Computed values

| formula | space group | system | method | remark | result |
|---|---|---|---|---|---|
| fluorite calcium fluoride | - | N at an interstitial site, most stable configuration on the diffusion path | PBEsol | the supercell may bias an open shell's anisotropy; not checked against measurements | lowest eigenvalue of the elastic dipole tensor in charge state +1, with the Fermi level at the VBM (positive for lattice expansion) 3.8 eV; middle eigenvalue of the elastic dipole tensor, charge state +1, E_F at the valence band maximum (positive for lattice expansion) 7.7 eV; P_max(q = +1, E_F = E_VBM), largest eigenvalue of the elastic dipole tensor (positive = expansion) 7.7 eV |
| zinc-blende InP | F-43m | Cd on In's site next to P on In's site, charge +1, atom: P with 4 P at 2.21 to 2.25 Å, part of the defect | r2SCAN | - | ground-state q_Bader(P) 0.07 e; P Bader charge variation ΔQ with respect to the perfect lattice 0.89 e |